r2SCAN ΔSCF on r2SCAN+rVV10 geometries run on bare (001) surface of monoclinic HfO2, surface Hf atom (bonded to 4 O, and to F of the adsorbate; 0.9 Å below the adsorbate-free surface's top heavy atom) beside intact adsorbed BF3, at a coverage of 0.95/nm² (remark: its lab check passed, but had no case like this; the surface is metastable, as it has a lower form; partly dissociated, with a bond stretched by over 18%; its calibration, in a metal, may not carry over; at best metastable, as a reacted form is lower; a bond of the surface opens; less sure for a transition metal in a compound) finished: Hf 4f7/2 core ionization energy (relative to the vacuum level of the surface with no adsorbate, calibrated using one experimental peak) = 22.39 eV